First-principles data

orthorhombic CaPtGa (space group Pnma, #62); r2SCAN meta-GGA; magnetic moment: 0.00 μB/atom
HfMoN2 (space group Pnma), ion: Cu, by: interstitial, directions: 1; r²SCAN (on a learned potential's structures, which DFT didn't relax again where its forces were small, with any size correction from that potential's own relaxations); interstitial Cu migration barrier along the lowest-energy path: 0.482 eV
tetragonal NaCuTe₂ (space group P4/nmm, #129); r²SCAN+rVV10; average volume per atom: 25.1 Å³ per atom
CrNbSe4S (space group P21/m); r²SCAN+rVV10; density: 5.57 g/cm^3; energy above the convex hull of competing phases: -12 meV atom⁻¹; cohesive energy: 4.31 eV/atom; total DOS at the Fermi energy: 0.26 per eV per atom
monoclinic Sr₂AgGe₂ (space group C2/m, #12), V_Sr× center; r2SCAN meta-GGA; vacancy-induced Δμ_tot: 0.00 Bohr magnetons
orthorhombic K₂MoS₄ (space group Pnma, #62), V_S× center; r2SCAN meta-GGA; vacancy-induced Δμ_tot: 0.00 Bohr magnetons
Bi2TeSe5 (space group Cmcm), (110) surface; r²SCAN+rVV10; surface energy per unit area: 0.21 J m-2
monoclinic Y₆GaSe₂S₃ (space group C2/m, #12), V_Ga× center; r²SCAN+rVV10; vacancy-induced Δμ_tot: 0.00 Bohr magnetons
tetragonal CuCd₂GaTe₄ (space group I4̄, #82); r²SCANh; formation energy per atom: -0.50 eV/atom
cubic Cu₁₅Ge₄ (space group I4̄3d, #220), (110) facet; DFT (PBEsol); surface energy per unit area: 1.46 J m-2
Ba3CuGa2 (space group C2/c), (111) surface; r2SCAN meta-GGA; surface energy per unit area: 0.54 J m-2
ZrNbW (space group Imma); r2SCAN meta-GGA; average volume per atom: 19.3 Å³ per atom
MgSnTeO6 (space group P-31c); HSE06 hybrid DFT; calculated VBM–CBM gap: 4.11 eV
tetragonal HgSnAs₂ (space group I4̄2d, #122), (100) facet; r2SCAN meta-GGA (remark: on (100), C next to Hg, H to Sn); r2SCAN activation energy for dissociation of adsorbed CH₄: 2.19 eV; r2SCAN CH₄(g) dissociative chemisorption barrier: 2.078 eV; E_TS for CH₄ dissociation in r2SCAN: 2.08 eV
tetragonal LaHg₂Bi (space group P4/mmm, #123), (111) facet; RPBE (remark: on (111), O next to La, H to Bi and La); dissociative adsorption barrier of gas-phase H₂O (RPBE): 0.22 eV; DFT-RPBE H₂O dissociation barrier relative to the adsorbed molecule: 0.74 eV; H₂O dissociation TS energy (RPBE): 0.22 eV
hexagonal Nb₅N₆ (space group P6₃/mcm, #193); DFT (PBEsol); shear elastic modulus: 173 GPa; Young's modulus (Y): 434 GPa
tetragonal Ga₂SiTe (space group P4̄m2, #115); HSE06 hybrid DFT; calculated VBM–CBM gap: 0.82 eV
monoclinic CaAgO₂ (space group C2/m, #12); HSEsol; calculated direct band gap: 1.46 eV; calculated band gap with SOC: 1.16 eV; density: 5.72 g/cm^3; energy above the convex hull of competing phases: -2 meV atom⁻¹
cubic VMn (space group Pm3̄m, #221), (111) facet; r2SCAN meta-GGA; surface energy per unit area: 2.60 J m-2
triclinic Sc₁₅IrW₁₆N₄₈ (space group P1, #1); r2SCAN meta-GGA; average volume per atom: 11.6 Å³ per atom
BaSrCaWO6 (space group Cm), (11-1) surface; r2SCAN meta-GGA (remark: with the H2O split); H₂O adsorption energy at a metal or metalloid cation site: -2.12 eV; E_ads(CO) − E_ads(H₂O) on a metal or metalloid ion: 1.77 eV
monoclinic Sr₃Si₂As₄ (space group C2/c, #15); HSE06 with spin-orbit coupling where it matters, averaged at 300 K, over all directions; ⟨m_h*⟩ (HSE06): 0.62 m_e
tetragonal TbMn₄Al₈ (space group I4/mmm, #139); r2SCAN meta-GGA; average vacancy-set energy: 1.84 eV
V4AlC3 MAX phase (space group P63/mmc); OFR2; calculated VBM–CBM gap: 0.00 eV